Simulation summary

Q: What does r²SCAN+U shifted to the HSE06 gap give for Na3Fe3(PO4)4 in C2/c?
A: The optical absorption edge at 1 μm⁻¹ (direct transitions only) is 3.79 eV, the calculated E_onset − Eg is 0.03 eV, the optical absorption edge at 10 μm⁻¹ (direct transitions only) is 4.08 eV, the direct optical absorption coefficient α at λ = 589 nm is 0.00 per μm and the maximum theoretical PV efficiency for a 0.5-micrometer-thick absorber (direct absorption only) is 0.3 %.

Q: What does r²SCAN+rVV10 shifted to the HSE06 gap give for InPS4 in P21/c?
A: The optical absorption edge at 1 μm⁻¹ (direct transitions only) is 3.47 eV, the calculated E_onset − Eg is 0.58 eV, the optical absorption edge at 10 μm⁻¹ (direct transitions only) is 4.04 eV, the direct optical absorption coefficient α at λ = 589 nm is 0.00 per μm and the maximum theoretical PV efficiency for a 0.5-micrometer-thick absorber (direct absorption only) is 1.4 %.

Q: What does r²SCAN+rVV10 shifted to the HSE06 gap give for C10H6CdN12 in I41/amd?
A: The optical absorption edge at 1 μm⁻¹ (direct transitions only) is 4.51 eV, the calculated E_onset − Eg is 0.08 eV, the optical absorption edge at 10 μm⁻¹ (direct transitions only) is 4.67 eV, the direct optical absorption coefficient α at λ = 589 nm is 0.00 per μm and the maximum theoretical PV efficiency for a 0.5-micrometer-thick absorber (direct absorption only) is 0.0 %.

Q: What does r²SCAN+U shifted to the HSE06 gap give for KNiFe(PO4)2 in P21/c?
A: The optical absorption edge at 1 μm⁻¹ (direct transitions only) is 3.79 eV, the calculated E_onset − Eg is 0.14 eV, the optical absorption edge at 10 μm⁻¹ (direct transitions only) is 4.00 eV, the direct optical absorption coefficient α at λ = 589 nm is 0.00 per μm and the maximum theoretical PV efficiency for a 0.5-micrometer-thick absorber (direct absorption only) is 0.4 %.

Task: estimate the r²SCAN shifted to the HSE06 gap result for Bi4Ti3O12 in Pc.
Answer: optical absorption edge at 1 μm⁻¹ (direct transitions only) 4.16 eV, calculated E_onset − Eg 0.33 eV, optical absorption edge at 10 μm⁻¹ (direct transitions only) 4.55 eV, direct optical absorption coefficient α at λ = 589 nm 0.00 per μm and maximum theoretical PV efficiency for a 0.5-micrometer-thick absorber (direct absorption only) 0.0 %

Q: What does r²SCAN+U shifted to the HSE06 gap give for MgCoMn3O8 in C2/m?
A: The optical absorption edge at 1 μm⁻¹ (direct transitions only) is 3.43 eV, the calculated E_onset − Eg is 0.62 eV, the optical absorption edge at 10 μm⁻¹ (direct transitions only) is 4.18 eV, the direct optical absorption coefficient α at λ = 589 nm is 0.00 per μm and the maximum theoretical PV efficiency for a 0.5-micrometer-thick absorber (direct absorption only) is 1.3 %.

Q: What does r²SCAN+rVV10 shifted to the HSE06 gap give for CdMnAl4Se8 in P-4?
A: The optical absorption edge at 1 μm⁻¹ (direct transitions only) is 3.36 eV, the calculated E_onset − Eg is 0.18 eV, the optical absorption edge at 10 μm⁻¹ (direct transitions only) is 4.06 eV, the direct optical absorption coefficient α at λ = 589 nm is 0.00 per μm and the maximum theoretical PV efficiency for a 0.5-micrometer-thick absorber (direct absorption only) is 1.9 %.

Q: What does r²SCAN+rVV10 shifted to the HSE06 gap give for NbOF3 in Immm?
A: The optical absorption edge at 1 μm⁻¹ (direct transitions only) is 3.96 eV, the calculated E_onset − Eg is 0.13 eV, the optical absorption edge at 10 μm⁻¹ (direct transitions only) is 4.04 eV, the direct optical absorption coefficient α at λ = 589 nm is 0.00 per μm and the maximum theoretical PV efficiency for a 0.5-micrometer-thick absorber (direct absorption only) is 0.0 %.

Q: What does r²SCAN+rVV10 shifted to the HSE06 gap give for C12H9Cl3INO in P-1?
A: The optical absorption edge at 1 μm⁻¹ (direct transitions only) is 4.21 eV, the calculated E_onset − Eg is 0.06 eV, the optical absorption edge at 10 μm⁻¹ (direct transitions only) is 4.57 eV, the direct optical absorption coefficient α at λ = 589 nm is 0.00 per μm and the maximum theoretical PV efficiency for a 0.5-micrometer-thick absorber (direct absorption only) is 0.0 %.

Task: estimate the r²SCAN shifted to the HSE06 gap result for BiOF in Pbcm.
Answer: optical absorption edge at 1 μm⁻¹ (direct transitions only) 5.06 eV, calculated E_onset − Eg 0.64 eV, optical absorption edge at 10 μm⁻¹ (direct transitions only) 5.64 eV, direct optical absorption coefficient α at λ = 589 nm 0.00 per μm and maximum theoretical PV efficiency for a 0.5-micrometer-thick absorber (direct absorption only) 0.0 %

Task: estimate the r²SCAN shifted to the HSE06 gap result for AgCdRhCl6 in P-31c.
Answer: optical absorption edge at 1 μm⁻¹ (direct transitions only) 3.13 eV, calculated E_onset − Eg 0.21 eV, optical absorption edge at 10 μm⁻¹ (direct transitions only) 3.19 eV, direct optical absorption coefficient α at λ = 589 nm 0.00 per μm and maximum theoretical PV efficiency for a 0.5-micrometer-thick absorber (direct absorption only) 3.1 %

Task: estimate the r²SCAN shifted to the HSE06 gap result for Rb3Tl3CdF8 in R-3m.
Answer: optical absorption edge at 1 μm⁻¹ (direct transitions only) 5.14 eV, calculated E_onset − Eg 0.18 eV, optical absorption edge at 10 μm⁻¹ (direct transitions only) 5.22 eV, direct optical absorption coefficient α at λ = 589 nm 0.00 per μm and maximum theoretical PV efficiency for a 0.5-micrometer-thick absorber (direct absorption only) 0.0 %

Task: estimate the r²SCAN+rVV10 shifted to the HSE06 gap result for C10H20O4 in P-1.
Answer: optical absorption edge at 1 μm⁻¹ (direct transitions only) 7.26 eV, calculated E_onset − Eg 0.25 eV, optical absorption edge at 10 μm⁻¹ (direct transitions only) 8.04 eV, direct optical absorption coefficient α at λ = 589 nm 0.00 per μm and maximum theoretical PV efficiency for a 0.5-micrometer-thick absorber (direct absorption only) 0.0 %

Q: What does r²SCAN+rVV10 shifted to the HSE06 gap give for CsNaLaCl5 in C2/c?
A: The optical absorption edge at 1 μm⁻¹ (direct transitions only) is 6.41 eV, the calculated E_onset − Eg is 0.08 eV, the optical absorption edge at 10 μm⁻¹ (direct transitions only) is 6.55 eV, the direct optical absorption coefficient α at λ = 589 nm is 0.00 per μm and the maximum theoretical PV efficiency for a 0.5-micrometer-thick absorber (direct absorption only) is 0.0 %.

Q: What does r²SCAN+rVV10 shifted to the HSE06 gap give for C24H20O4PRe in I-4?
A: The optical absorption edge at 1 μm⁻¹ (direct transitions only) is 4.99 eV, the calculated E_onset − Eg is 0.09 eV, the optical absorption edge at 10 μm⁻¹ (direct transitions only) is 5.00 eV, the direct optical absorption coefficient α at λ = 589 nm is 0.00 per μm and the maximum theoretical PV efficiency for a 0.5-micrometer-thick absorber (direct absorption only) is 0.0 %.

Task: estimate the r²SCAN+U+rVV10 shifted to the HSE06 gap result for RbNaMnBr4 in P21/m.
Answer: optical absorption edge at 1 μm⁻¹ (direct transitions only) 4.86 eV, calculated E_onset − Eg 0.24 eV, optical absorption edge at 10 μm⁻¹ (direct transitions only) 5.59 eV, direct optical absorption coefficient α at λ = 589 nm 0.00 per μm and maximum theoretical PV efficiency for a 0.5-micrometer-thick absorber (direct absorption only) 0.0 %